We ran r2SCAN+rVV10 on the reaction 1/2 Cl2(g) → Cl(surface) on clean Si0.5Ge0.5(100)-p(2×2) with asymmetric dimers after uptake of 9.8 Cl/nm² (1.23 nm² supercell) (remark: this method missed its lab check on metals; a rebuilt layer, which a real surface needn't reach; one random arrangement of the alloy) and found that its mean energy of reaction for building up this coverage from zero is -2.25 eV and its ΔEr averaged over the coverage interval starting at 8.2 nm⁻² and ending at this coverage is -1.86 eV. When the reaction OH(surface) + HBr(g) → Br(surface) + H2O(g) on hydroxylated α-Al2O3(0001) with 15.3 bridging OH/nm², after substitution of 10.2 OH/nm² by Br (1.37 nm² supercell) is calculated with HSE06//r2SCAN+rVV10 (remark: not checked against measurements; a rebuilt layer, which a real surface needn't reach), the mean energy of reaction for building up this coverage from zero is 0.35 eV and the ΔEr averaged over the coverage interval starting at 5.1 nm⁻² and ending at this coverage is 0.39 eV. We ran r2SCAN+rVV10 on the reaction HCl(g) → Cl(surface) + 1/2 H2(g) on Ge(111):Cl with one Cl on every top-layer Ge atom, plus 6.4 adsorbed Cl per nm² (1.25 nm² supercell) (remark: this method missed its lab check on metals; a rebuilt layer, which a real surface needn't reach) and found that its mean energy of reaction for building up this coverage from zero is -0.13 eV. We ran RPBE//r2SCAN+rVV10 on the reaction I(g) → I(surface) on I-covered Ir(100) at a coverage of 6.8 I atoms/nm², starting from the clean surface (1.18 nm² supercell) (remark: r2SCAN+rVV10 missed its lab check) and found that its mean energy of reaction for building up this coverage from zero is -2.19 eV. When the reaction Br(g) → Br(surface) on initially bare InP(110), after adsorbing 4.1 Br per nm² (1.47 nm² cell) is calculated with HSE06//r2SCAN+rVV10 (remark: r2SCAN+rVV10 missed its lab check on metals; a rebuilt layer, which a real surface needn't reach), the mean energy of reaction for building up this coverage from zero is -2.67 eV. When the reaction H2O(g) → O(surface) + H2(g) on clean RuAl(110) surface after uptake of 12.0 O atoms/nm² (1.00 nm² supercell) is calculated with RPBE//r2SCAN+rVV10 (remark: r2SCAN+rVV10 missed its lab check; a rebuilt layer, which a real surface needn't reach; r2SCAN+rVV10's magnetism here may be an artefact), the mean energy of reaction for building up this coverage from zero is -0.75 eV. When the reaction HF(g) → F(surface) + 1/2 H2(g) on initially bare cubic TaN(100), after adsorbing 15.6 F per nm² (0.77 nm² cell) is calculated with rev-vdW-DF2//r2SCAN+rVV10 (remark: not checked against measurements; a rebuilt layer, which a real surface needn't reach; r2SCAN+rVV10's magnetism here may be an artefact; the slab may be too thin; the starting surface has a lower form), the mean energy of reaction for building up this coverage from zero is -1.62 eV. We ran RPBE//r2SCAN+rVV10 on the reaction 1/2 O2(g) → O(surface) on O-covered Nb(110) at a coverage of 1.1 O atoms/nm², starting from the clean surface (0.92 nm² supercell) (remark: r2SCAN+rVV10 missed its lab check) and found that its mean energy of reaction for building up this coverage from zero is -4.42 eV. We ran r2SCAN+rVV10 on the reaction 1/2 F2(g) → F(surface) on initially bare GaN(10-10), after adsorbing 8.1 F per nm² (0.99 nm² cell) (remark: not checked against measurements; a rebuilt layer, which a real surface needn't reach) and found that its mean energy of reaction for building up this coverage from zero is -3.59 eV and its ΔEr averaged over the coverage interval starting at 6.1 nm⁻² and ending at this coverage is -4.19 eV. We ran r2SCAN+rVV10 on the reaction HF(g) → HF(surface, split or whole) on rearranged bare β-Si3N4(0001) after HF adsorption to a coverage of 1.3 nm⁻² (1.50 nm² supercell) (remark: not checked against measurements; its edge-sharing tetrahedra may be unusually reactive) and found that its mean energy of reaction for building up this coverage from zero is -4.34 eV and its ΔEr averaged over the coverage interval starting at 0.7 nm⁻² and ending at this coverage is -4.35 eV. When the reaction OH(surface) + HBr(g) → Br(surface) + H2O(g) on hydroxylated rutile SnO2(110) carrying 4.7 atop and 4.7 bridging OH per square nanometre, after 0.8 OH per square nanometre were swapped for Br (1.29 nm² supercell) is calculated with HSE06//r2SCAN+rVV10 (remark: not checked against measurements; sensitive to the slab's thickness), the mean energy of reaction for building up this coverage from zero is -0.48 eV. We ran rev-vdW-DF2//r2SCAN+rVV10 on the reaction HBr(g) → HBr(surface, split or whole) on 4H-SiC(11-20) with 0.9 HBr nm⁻² adsorbed on the initially clean surface (1.07 nm² supercell) (remark: r2SCAN+rVV10 missed its lab check on metals) and found that its mean energy of reaction for building up this coverage from zero is -3.23 eV. When the reaction O(g) → O(surface) on diamond(111), with one H on each top C atom, after adsorbing 9.1 O per nm² (0.88 nm² supercell) is calculated with HSE06//r2SCAN+rVV10 (remark: r2SCAN+rVV10 missed its lab check on metals), the mean energy of reaction for building up this coverage from zero is -4.43 eV. We ran HSE06//r2SCAN+rVV10 on the reaction O(g) → O(surface) on clean GaAs(110) surface after uptake of 0.7 O atoms/nm² (1.35 nm² supercell) (remark: r2SCAN+rVV10 missed its lab check on metals; a rebuilt layer, which a real surface needn't reach) and found that its mean energy of reaction for building up this coverage from zero is -4.21 eV. When the reaction HI(g) → I(surface) + 1/2 H2(g) on clean TiN(100) surface after uptake of 8.4 I atoms/nm² (0.71 nm² supercell) is calculated with rev-vdW-DF2//r2SCAN+rVV10 (remark: not checked against measurements), the mean energy of reaction for building up this coverage from zero is -1.19 eV. We ran r2SCAN+rVV10 on the reaction HI(g) → I(surface) + 1/2 H2(g) on initially unpassivated, dimerized silicon (100) in the buckled p(2×2) structure, after adsorbing 3.4 iodine atoms per nm² (1.18 nm² supercell) (remark: this method missed its lab check on metals) and found that its mean energy of reaction for building up this coverage from zero is -1.99 eV. When the reaction O(surface) + Br2(g) → 2 Br(surface) + 1/2 O2(g) on TiO2-terminated (001) face of tetragonal SrTiO3, bare to begin with, after each of 5.0 O per nm² is replaced by 2 Br (1.21 nm² supercell) is calculated with RPBE//r2SCAN+rVV10 (remark: not checked against measurements; a rebuilt layer, which a real surface needn't reach), the mean energy of reaction for building up this coverage from zero is 0.57 eV. We ran r2SCAN+rVV10 on the reaction H(g) → H(surface) on initially bare Mo(100), after adsorbing 15.2 H per nm² (0.79 nm² cell) (remark: this method missed its lab check; r2SCAN+rVV10's magnetism here may be an artefact) and found that its mean energy of reaction for building up this coverage from zero is -3.03 eV. We ran HSE06//r2SCAN+rVV10 on the reaction O(surface) + 1/2 S2(g) → S(surface) + 1/2 O2(g) on initially bare MgO(100), after replacing 11.4 O per nm² by S (1.41 nm² cell) (remark: not checked against measurements; a rebuilt layer, which a real surface needn't reach; the slab may be too thin) and found that its mean energy of reaction for building up this coverage from zero is 2.31 eV. When the reaction O(surface) + F2(g) → 2 F(surface) + 1/2 O2(g) on (001) face of fluorinated anatase TiO2 (terminal F: 4.7 per nm²) after 1.6 O per nm² were each replaced by 2 F atoms (1.28 nm² supercell) is calculated with HSE06//r2SCAN+rVV10 (remark: not checked against measurements; a rebuilt layer, which a real surface needn't reach), the mean energy of reaction for building up this coverage from zero is -4.33 eV. We ran RPBE//r2SCAN+rVV10 on the reaction HCl(g) → HCl(surface, split or whole) on initially clean α-MoO3(010) surface after adsorption of 10.8 HCl molecules per nm² (1.29 nm² supercell) (remark: not checked against measurements; a rebuilt layer, which a real surface needn't reach; the slab may be too thin) and found that its mean energy of reaction for building up this coverage from zero is -0.06 eV and its ΔEr averaged over the coverage interval starting at 7.0 nm⁻² and ending at this coverage is 0.00 eV. We ran rev-vdW-DF2//r2SCAN+rVV10 on the reaction O(g) → O(surface) on clean ZrN(100) surface after uptake of 1.2 O atoms/nm² (0.84 nm² supercell) (remark: not checked against measurements; a rebuilt layer, which a real surface needn't reach) and found that its mean energy of reaction for building up this coverage from zero is -6.41 eV. When the reaction OH(surface) + HBr(g) → Br(surface) + H2O(g) on rearranged form of hydroxylated hexagonal La2O3(0001), with OH, after replacing 5.0 OH per nm² by Br (1.20 nm² cell) is calculated with rev-vdW-DF2//r2SCAN+rVV10 (remark: not checked against measurements; a rebuilt layer, which a real surface needn't reach), the mean energy of reaction for building up this coverage from zero is -0.92 eV and the ΔEr averaged over the coverage interval starting at 2.5 nm⁻² and ending at this coverage is -0.63 eV. We ran RPBE//r2SCAN+rVV10 on the reaction S(g) → S(surface) on initially bare Ag(111), after adsorbing 13.9 S per nm² (0.86 nm² cell) (remark: r2SCAN+rVV10 missed its lab check; a rebuilt layer, which a real surface needn't reach) and found that its mean energy of reaction for building up this coverage from zero is -2.92 eV.